InGaZnO4 in P2/m, W on In's site, Ga and Zn ordered in rows, charge +3, on the In site with 6 O at 2.15 to 2.21 Å, atom: O with 1 W at 1.87 Å, 1 Zn at 2.15 Å and 2 In at 2.30 to 2.48 Å, 1.9 Å from the defect
functional: r²SCAN ΔSCF
remark: such values missed their lab check
ΔE$_B$(O 1s) relative to the same site in the perfect lattice: 1.59 eV
O 1s binding energy minus its site-averaged value in the defect-free lattice: 1.36 eV
O 1s initial-state CLS vs. the equivalent site in defect-free bulk: 1.82 eV
ΔE$_B$(O 1s) due to final-state effects (vs. the same site in the pristine host): -0.23 eV

reaction Ru(CH3)Cp(CO)2* + H* → RuCp(CO)2* + CH4* on Ru(0001)
functional: RPBE//rev-vdW-DF2
remark: the path may rise further; only an estimate, as no saddle converged
E$_a$ relative to separately adsorbed reactants: 1.10 eV